Computed values

crystal, space group, case, method, remark, result
GaMoO4F, P4/nmm, -, LDA, -, computed minimum vertical band gap 2.970 eV
HfTiIr2Co2Zn2, P-4m2, "neutral Zn vacancy (site 1 of 2), 32-atom cell", r²SCAN+SOC, "doubtful: the average over energy may be far from the value at the Fermi level itself, and can even change the other way", DOS within ~0.4 eV of EF 0.371 states/eV per atom